DFT results

According to r2SCAN, a neutral Ir vacancy in MgIr2O6 (space group P42/mnm) (36-atom cell, from the pure elements) (remark: doubtful) has a formation energy of 6.08 eV. At the r2SCAN level, Ba$_3$SiS$_3$O$_2$ (space group Cmm2, #35) shows a theoretical band gap of 3.13 eV. At the MS0 level, As substituting for Ge (9-fold site) in Sr2Au2Ge3 (space group P21/m) (1 in 12) shows a density of states within about 0.4 eV of the Fermi level of 0.277 states/eV per atom. At the PBEsol level, ordered Ga$_{0.5}$Al$_{1.5}$NSb (space group Cmm2, #35) shows a volume of 18.7 Å³ per atom. According to HSE06, a (001)-oriented surface of GdBi intermetallic (space group Fm$\bar{3}$m, #225) (thickness t = 15.7 Å) has a magnetic moment of 3.51 μB per atom. According to r2SCAN, tantalum vanadium carbide (Ta$_5$V$_2$C$_7$) (space group R$\bar{3}$m, #166) has a lattice constant a of 3.113 Å and a lattice constant c of 52.72 Å. According to r2SCAN, a (010)-oriented surface of ordered In$_{1.5}$Al$_{0.5}$NAs (space group Cm, #8) (thickness t = 9.1 Å) has a mean distance to the nearest neighbour of 2.159 Å, a distance between the film's outermost nuclei of 8.520 Å and a shortest distance between two atoms of 1.833 Å. At the N12-SX level, a film, in (110) orientation, of potassium nickel oxide (K$_2$NiO$_2$) (thickness ~11 Å, Co replacing the outermost Ni atoms) shows an ionization energy of 4.85 eV. At the N12 level, a (101)-oriented surface of zirconium tantalum germanide (Zr$_2$TaGe$_2$) (space group P4/mbm, #127) (thickness t = 9.9 Å) shows a density of states within about 0.2 eV of the Fermi level of 0.682 states/eV per atom. At the r2SCAN level, a (110)-oriented surface of ordered PbSnS$_{1.5}$Se$_{0.5}$ (space group P4mm, #99) (thickness t = 11.7 Å) shows an electron affinity of 3.06 eV. At the HSE06 level, a (10$\bar{1}$0)-oriented surface of Na$_6$OTe$_2$ (space group P$\bar{3}$m1, #164) (thickness t = 11.8 Å) shows a surface energy of 0.37 J/m². According to r2SCAN+D3(BJ)+SOC, ordered TiTa$_{0.5}$Nb$_{0.5}$C (space group P3m1, #156) has a formation energy of -0.70 eV per atom. According to r2SCAN, the point defect C$_{As}$[0] in InHf$_4$C$_2$As (space group P$\bar{6}$m2, #187) (supercell size: 32 atoms, reference: pure elements) has a formation energy of 2.78 eV. At the r2SCAN level, the point defect W$_{In}$ in phi-In$_2$Ag (substituted fraction x = 1/16) shows a lattice constant a of 6.882 Å, a lattice constant c of 5.613 Å, a mean distance from the doped site to its 15 nearest neighbours of 3.289 Å and a change in volume per atom of -1.626 %. At the HSE06 level, C substituting for B in MnB (space group Cmcm) (25% C) (remark: doubtful: it relaxed to a cell whose proportions differ from the given one's by over 8%) shows a density of states within about 0.4 eV of the Fermi level of 0.284 states/eV per atom, a spin polarisation near the Fermi level of -18.23 %, a net spin moment of the cell of 13.55 μB and a largest spin moment on one atom of 3.635 μB. At the PBEsol level, a (110)-oriented surface of Ru$_2$Ni$_2$Cu intermetallic (space group I4/mmm, #139) (thickness t = 5.5 Å) shows a density of states within about 0.2 eV of the Fermi level of 1.135 states/eV per atom.